Computed values

L12 VRh3(110)/hexagonal AlN(11-20) interface by r2SCAN+rVV10 -> shortest interatomic distance across the interface 1.85 Å, interface dipole 0.336 eV
CsCl-type SmRh(110)/cubic ZrO2(110) interface by r2SCAN+rVV10 -> shortest interatomic distance across the interface 2.33 Å, interface dipole 0.443 eV